Computed values

* 4H-SiC (P63mc), Ga on Si's site next to vanadium (V, which isn't a vacancy) on Si's site, on the hexagonal site of Si and the quasi-cubic site of Si, net spin 1 μB at charge -1 and 2 μB at charge -2: DD-r2SCAN (remark: the pair isn't bound at some charges; such values missed their lab check) relaxation energy in charge state -1, from the equilibrium geometry of charge state -2 0.39 eV, Huang–Rhys factor in charge state -1, starting from the geometry of charge state -2 4.7, effective phonon energy ħΩ in charge state -1, along the -1/-2 configuration coordinate 77 meV, relaxation energy in charge state -2, from the equilibrium geometry of charge state -1 0.39 eV, Huang–Rhys factor in charge state -2, starting from the geometry of charge state -1 4.7, effective phonon energy ħΩ in charge state -2, along the -1/-2 configuration coordinate 75 meV
* Co(iPr-amd)2 adsorbed on Si-terminated CoSi2(111) precovered with 4.0 CH3 per nm², 1.49 nm² cell, iPr-amd: N,N'-diisopropylacetamidinate: r2SCAN+rVV10//rev-vdW-DF2 (remark: the same calculation in rev-vdW-DF2 missed its lab check on clean surfaces; may be bound too weakly, as this method favours another spin; it binds differently on the clean surface) change in adsorption energy relative to the clean surface (positive = weaker binding) 1.79 eV
* carbon substituting for silicon with added fluorine close to the interface of SiO₂ with the (0001) and (000-1) faces of 4H-SiC, depth 3.2 Å in the 4H-SiC, SiO₂ on Si-face (0001), interface 1: HSE06 hybrid DFT (remark: one site in one model; this method missed its lab check) isotropic C-13 hyperfine parameter of the atom with the largest spin population, charge +2 116.2 MHz
* non-crystalline Ga₂O₃, O atom (bonded to 3 Ga; 3.76 Å from the defect) at an O vacancy holding one H (charge +1; as H on metal; the missing O was bonded to 3 Ga; nearest metals Ga at 1.8 Å, Ga at 2.2 Å, Ga at 2.3 Å, Ga at 3.1 Å and Ga at 3.6 Å): LAK on r2SCAN geometries (remark: such values missed their lab check; a learned potential made the glass) electric quadrupole coupling constant C_Q of the O-17 nucleus 4.77 MHz
* β-ZrF₄(100) slab, ligand transfer F* + AlCl(CH3)2 → Cl* + AlF(CH3)2, which hands Cl to a top Zr atom (originally bonded to 6 F), 1.54 nm² supercell: RPBE//r2SCAN+rVV10 (remark: r2SCAN+rVV10 missed its lab check on barriers; a higher saddle may lie on the way; a lower path may exist; a more strongly bound state lies off this path) E_a,overall (largest rise from any state to a later one, incl. desorption) 0.43 eV
* a-In-Ga-O (cation ratio In:Ga = 2:1), Ga atom (bonded to 5 O; 3.82 Å from the defect) at an O vacancy (charge 0; the missing O was bonded to 2 In and 1 Ga; nearest metals Ga at 1.6 Å, In at 2.0 Å, In at 2.6 Å, In at 3.1 Å and In at 3.4 Å): HSE06 on r2SCAN geometries (remark: such values missed their lab check; a learned potential made the glass) ⁷¹Ga QCC (C_Q) -10.2 MHz
* α-quartz SiO₂ (P3₂21), (Mg_Si + Liᵢ) complex, net magnetization 2 μB (q = +1), 1 μB (q = 0): r2SCAN meta-GGA (remark: the spin is unsure; such energies were too low in their lab check) classical (Franck-Condon) emission energy for radiative electron capture at charge +1 5.60 eV, E_opt (vertical), hole photoionization to the valence band from charge +1 1.01 eV
* zinc-blende CdTe (F-43m), Hᵢ defect: r2SCAN+rVV10 Q_Bader(H), q = +1 -0.23 e, Q_Bader(H), q = -1 -0.45 e
* zinc-blende GaP, Zr_Ga defect, charge -1, spin 1, about Td symmetry, nucleus: Zr with 4 P at 2.51 to 2.52 Å, part of the defect and with the most spin: r2SCAN on HSE06 geometries Voronoi spin population of the atom 1.059 electrons
* Ir(111), with a quarter layer of O in fcc hollows (2×2), surface Ir atom (bonded to 9 Ir, and to C of the adsorbate; 1.1 Å below the adsorbate-free surface's top heavy atom) beside intact adsorbed dicobalt hexacarbonyl tert-butylacetylene, coverage 0.98 per nm²: PBEsol ΔSCF on r2SCAN+rVV10 geometries (remark: its lab check passed, but had no case like this; at best metastable, as a reacted form is lower) Ir 4f7/2 binding energy (referenced to the Fermi level, calibrated to one measured line) 60.56 eV, Ir 4f7/2 binding energy shift relative to the substrate peak -0.24 eV
* Ir(CH₂CHCH₂) adsorbed on Si-terminated IrSi(011) (axes b < a < c) precovered with 15.3 Si per nm², supercell area of 1.57 nm²: rev-vdW-DF2 (remark: the surface itself rearranges; an adsorbed state may be short-lived; the layer is metastable) net adsorbate charge (Bader partitioning of the electron density) -1.63 e, change in work function due to adsorption -0.22 eV, highest harmonic vibrational frequency of the adsorbate 3100 cm⁻¹
* C-type Y₂O₃, N_O defect, net magnetization 0 μB (q = +1), 1 μB (q = 0): DD-r2SCAN (remark: one charge is never the lowest (negative U); the spin is unsure; a lower electronic state was found; the carrier changes its orbital on the way; one vibration describes it poorly; from an extrapolated curve; such barriers missed their lab check, and real ones can be far lower) classical thermal barrier for electron capture from the 1D configuration-coordinate model, starting charge state +1 0.00 eV
* amorphous In-Ga-Zn oxide (In:Ga:Zn = 1:1:2), Zn atom (bonded to 4 O; 3.46 Å from the defect) at an O vacancy holding one H (charge +1; as H on metal; the missing O was bonded to 1 In, 1 Ga and 2 Zn; nearest metals Ga at 1.8 Å, Zn at 2.2 Å, In at 2.5 Å, Zn at 2.9 Å and Ga at 3.2 Å): r2SCAN meta-GGA (remark: not checked against measurements; a learned potential made the glass; without the cell's charged background, about 0.2 eV higher per unit of positive charge; with the core hole its sign may differ) Zn 1s binding energy shift in the initial-state approximation, relative to the Zn mean in the pristine film -0.39 eV, initial-state contribution to the Zn 1s binding energy shift, referenced to the same atom with no defect present 0.17 eV
* ferroelectric orthorhombic HfO₂, Sr_Hf defect, charge -1, spin 1/2, about C1 symmetry, nucleus: Hf with 7 O at 2.01 to 2.32 Å, 2.08 Å from the atom with the most spin: HSE06 hybrid DFT (remark: this charge is never the stable one; the electron may be partly the host's own; the isotropic part lacks core polarization) ¹⁷⁷Hf isotropic hyperfine parameter a_iso -24.4 MHz, ¹⁷⁷Hf anisotropic hyperfine parameter b (A∥ = a + 2b) -0.96 MHz
* zinc-blende GaSb, Pd_Ga defect: HSE06 hybrid DFT (remark: an unsure finite-size correction; spin-orbit coupling matters here, and is left out; may be too deep; less sure for a partly filled d or f shell; a charge may not be stable) (-/2-) defect level above the top of the valence band 0.65 eV, (-/2-) defect level below the bottom of the conduction band 0.23 eV
* reduced-density amorphous InGaZnO₄ (ρ = 4.75 g cm⁻³), H atom (neighbours In at 1.76 Å (which has 3 O), In at 2.37 Å (4 O); nearest O at 2.40 and 2.79 Å) at an O vacancy holding one H (charge 0; as H on metal; the missing O was bonded to 3 In; nearest metals In at 2.2 Å, In at 2.3 Å, In at 2.4 Å, Zn at 3.2 Å and In at 3.7 Å): r2SCAN meta-GGA (remark: a learned potential made the glass; it may ionize in a larger cell; this form is never the stable one in HSE06) local s spin magnetization inside the PAW sphere 0.004 electrons
* the aqueous cleavage of the Si-C bond of Si(OSiH3)(OH)2-CH3 (a cluster model of a low-k organosilicate) by F⁻ with NH4⁺, 3 further explicit waters, etchant at 1 mol/L, its parts already together, associative path: r2SCAN-D4/SMD//B3LYP-D4 (remark: this method missed its lab check; the change with temperature is unreliable) log₁₀(k_TST/s⁻¹) per bond (80 °C, [preassociated etchant] = 1 M) -11.1
* a-In-Zn-O (cation ratio In:Zn = 1:5), O atom (bonded to 4 Zn; 2.97 Å from the defect) (the lower in coupling of 2 such) at an O vacancy holding one H (charge +1; as H on metal; the missing O was bonded to 4 Zn; nearest metals Zn at 1.9 Å, Zn at 2.0 Å, Zn at 2.0 Å, Zn at 2.6 Å and In at 3.0 Å): HSE06 on r2SCAN geometries (remark: such values missed their lab check; a learned potential made the glass; the sign means little, as η is near 1) electric quadrupole coupling constant C_Q of the O-17 nucleus -1.56 MHz
* rutile SnO₂, Ca_Sn defect, charge +1, spin 3/2, about Cs symmetry, nucleus: O with 2 Sn at 2.13 to 2.14 Å and 1 Ca at 2.32 Å, with the most spin, mean of 3 alike: r2SCAN on HSE06 geometries (remark: the ground state is unsure) quadrupolar coupling constant χ of oxygen-17 -11.0 MHz, Voronoi spin population of the atom 0.741 electrons
* bare Si(100) in the p(2×2) buckled-dimer reconstruction, N atom (in C8H21N2Si; bonded to H, C and Si) of reacted SiH2(NHtBu)2 (split into C8H21N2Si (on Si) and H (on Si)), coverage 0.42 × 10¹⁴ cm⁻²: HSE06 ΔSCF on r2SCAN+rVV10 geometries (remark: not checked against measurements; other products may be lower) core-level N 1s binding-energy shift (relative to N bonded to H, C and Si in gaseous SiH2(NHtBu)2) 0.30 eV
* adsorbed Co monomer on a pseudomorphic Mo double layer on Ru(0001): r2SCAN+rVV10 (remark: not checked against measurements; functionals disagree on its spin; the added element's arrangement is assumed) E_a for hopping along the fast-diffusion direction 0.221 eV, adatom migration barrier for hopping in the second most favourable direction 0.370 eV
* NH₂/NH-terminated β-Si₃N₄(0001) (6.0 NH₂ nm⁻², 6.0 NH nm⁻²), band of the C-C stretch of CH3 bonded to C (mixed with the rock of CH3 bonded to C; skeletal bend at C bonded to three C and N; the highest in wavenumber of 3 such; 4 modes per cell) at the reacting site after the step N-H* + Mo(NtBu)2(NMe2)2 → N-Mo(NtBu)2(NMe2)* + HNMe2, 1.5 nm² surface cell: r2SCAN+rVV10 (remark: not checked against measurements; the product may have lower forms) absolute IR intensity A per cell (E-field perpendicular to the surface) 10 km/mol
* TiSi₂ (Cmcm), C49 (a < c < b), tension along [001] with the remaining stresses relaxed: r2SCAN meta-GGA (remark: past the first instability in r2SCAN) effective elastic modulus of the slowest sound wave at tensile strain ε = 15% -115.3 GPa, effective elastic modulus of the slowest sound wave at tensile strain ε = 17.5% -3.9 GPa
* a single Pt adatom on Rh(110): transition-state theory on r2SCAN+rVV10 with PBEsol's prefactor (remark: this method missed its lab check on barriers; the slab's magnetism may be an artefact) surface-diffusion hop rate per path, second-lowest-barrier direction, 25 °C 1.7e-15 s⁻¹, surface-diffusion hop rate per path, second-lowest-barrier direction, 100 °C 4.6e-10 s⁻¹, surface-diffusion hop rate per path, second-lowest-barrier direction, 250 °C 0.00071 s⁻¹, surface-diffusion hop rate per path, second-lowest-barrier direction, 400 °C 1.9 s⁻¹